Hf5Al3C in P63/mcm was studied in r2SCAN+rVV10, where its K0 equals 126 GPa.

an intermetallic Nb5Ir7(012) slab in Pmm2 was studied in r2SCAN, where its surface energy per unit area equals 2.62 J/m2.

Within r2SCAN, the indium vanadium oxide InVO2 in C2/m is found to have a cell volume per atom of 13.0 A^3/atom.

Within r2SCAN+rVV10, Ir is found to have a calculated band-gap energy of 0.00 eV. When it is measured, the band gap is 0 eV (fcc, a metal, no gap).

Within r2SCAN+U, scaled to measurement, cubic perovskite CsMgF3 is found to have a Mn²⁺ emission energy (r2SCAN+U) of 2.25 eV.

The (-111) surface of La8V7WO32 in P1 was studied in PBEsol (remark: may be polar), where its surface energy per unit area equals 0.48 J/m2.

Within r2SCAN+rVV10, the (103) surface of CdSn2As2 in I41/amd is found to have a surface energy per unit area of 0.51 J/m2.

the calcium vanadium nitride Ca3VN3 in Cmcm was studied in r2SCAN, where its calculated band-gap energy equals 1.06 eV.

Within learned potential, on a structure that it relaxed and DFT didn't, the (111) surface plane of manganese iron boride MnFeB2 in Amm2 (slab: large) is found to have an E_ads(H) from an ML potential on its own relaxed geometry without DFT relaxation of -0.41 eV, a ML-potential ΔE_ads(CO) on the ML-relaxed, not DFT-relaxed, structure of -1.30 eV and a machine-learning force field (MLFF) ΔE_ads(H) − ΔE_ads(CO) after MLFF relaxation with no DFT refinement of 0.89 eV.

Within r2SCAN, intermetallic Mn2Pd4AlSn in R-3m is found to have a cell volume per atom of 15.4 A^3/atom.

Within r2SCAN, intermetallic Mg3Ag2 in R-3m is found to have a K0 of 62 GPa.

Within DD-RSH-CAM, MgC20N2F28 in P-1 is found to have a calculated band-gap energy of 7.76 eV.

Y2IrSi in Amm2 was studied in r2SCAN, where its E_f equals -0.93 eV/atom.

Within r2SCAN+rVV10, K2SnSe3 in P-1 is found to have a density of 3.69 g/cm^3, a formation energy with respect to competing phases of 8 meV/atom and an energy of cohesion of 3.28 eV/atom. In experiments on it, the density is 3.53 g/cm³ (triclinic, single crystal, calculated from X-ray cell).

MnFeB3 in Cmcm was studied in r2SCAN, where its cell volume per atom equals 7.9 A^3/atom.

Within r2SCAN, the lithium hafnium nitride LiHf4N5 in I4/m is found to have a density of 11.68 g/cm^3, an energy of cohesion of 6.95 eV/atom and a density of states at the Fermi energy of 0.189 per eV per atom.

Within r2SCAN, the calcium platinum silicide Ca2PtSi in P2_1/m is found to have a rigidity modulus of 19 GPa and a Young modulus of 52 GPa.

The (111) surface plane of iron rhodium boride Fe2RhB2 in P4/mbm was studied in r2SCAN, where its surface energy per unit area equals 2.27 J/m2.

MgSnN2 in Pna21 was studied in r2SCAN, where its net spin moment equals 0.00 μB per atom.

an intermetallic FeCuAl(110) slab in P4/nmm was studied in RPBE, where its O adsorption energy (RPBE) equals -0.466 eV.

Within r2SCAN, Cs2SrBr4 in I4/mmm is found to have a rigidity modulus of 6 GPa and a Young modulus of 17 GPa.

Mo on Cu's site in Cu3In2GaSe6 in C2 was studied in the study of a defect (r2SCAN, against HSE06's band edges), where its defect formation energy for a midgap Fermi level, minimized over the allowed atomic chemical potentials equals 2.85 eV.

The (110) surface plane of rubidium cadmium bromide RbCdBr3 in Pnma was studied in r2SCAN, where its surface energy per unit area equals 0.17 J/m2.

an intermetallic SrCu2Al3(0001) slab in P6/mmm was studied in r2SCAN (remark: on the SrCu2 side of (0001), O next to Sr, H to Cu and Sr), where its activation barrier Ea for H2O(ads) dissociation calculated with the r2SCAN functional equals 0.52 eV and its transition-state energy ETS for dissociative adsorption of H2O (r²SCAN) equals -0.183 eV.

Hf7SiO16 in P1 was studied in r2SCAN, where its optical dielectric constant equals 4.41, its lowest zone-center optical phonon frequency equals 63 cm^-1 and its maximum phonon frequency ω_max at Γ (with NAC) equals 827 cm^-1.

Within r2SCAN, the (20-21) surface plane of yttrium zinc phosphide YZn3P3 in P6_3/mmc (remark: may be polar) is found to have a surface energy per unit area of 0.84 J/m2.

The (0001) surface plane of quartz (SiO2) in P3_121 was studied in r2SCAN, where its surface energy per unit area equals 2.57 J/m2. In experiments on SiO2 (quartz, P3121), the mean surface energy is 0.78 J/m² (powder).

Within r2SCAN, ordered InAs0.25P0.75 in P-43m is found to have a net spin moment of 0.00 μB per atom.

CaSb2F12 in P-1 was studied in HSE06+D3, where its calculated smallest direct gap equals 7.63 eV, its calculated SOC-corrected band gap equals 7.63 eV, its density equals 3.77 g/cm^3 and its formation energy with respect to competing phases equals -84 meV/atom.

Bi2Ge3Te6 in R3m was studied in r2SCAN+rVV10, where its net spin moment equals 0.00 μB per atom.

Within r2SCAN, Zr18Ta18C27O in C2/m (no spin) is found to have a density of 10.16 g/cm^3, an energy of cohesion of 8.01 eV/atom and a density of states at the Fermi energy of 0.269 per eV per atom.

Within r2SCAN, VFeCoSi in F-43m is found to have a K0 of 242 GPa.